Calculated properties

revPBE predicts that ilmenite-type TiNiO3 has a frequency of the highest optical mode at Γ with LO–TO splitting of 679 cm-1.